Calculated properties

HSE06 predicts that Al on Hf's site next to La on Hf's site in monoclinic HfO2 (P21/c) (remark: the host may rearrange around Al_Hf–La_Hf(+1); a lower state of Al_Hf–La_Hf(+1) may be missing; the host may rearrange around Al_Hf(+1)) has a binding energy (positive if they attract) (Al_Hf(+1) + La_Hf(0) → Al_Hf–La_Hf(+1)) of 1.90 eV.